Computed values

We ran LAK on r2SCAN geometries on an O atom (bonded to 3 In; 3.09 Å from the defect) at an O vacancy holding one H (charge -1; as H on metal; the missing O was bonded to 1 In and 2 Ga; nearest metals Ga at 1.6 Å, In at 1.6 Å, Ga at 2.2 Å, In at 3.1 Å and Ga at 3.6 Å) in a-InGaZnO4 obtained at a quenching rate of 3 K ps⁻¹ (remark: such values missed their lab check; a learned potential made the glass; metals trap two of the electrons, and in HSE06 such forms are almost never as stable as charge +1) and found that its C_Q(¹⁷O) is 4.77 MHz.